Computed values

monoclinic LaCoN3 (C2/m), (010) facet, 6.0 Å thick film by r2SCAN+rVV10 → work function 2.49 eV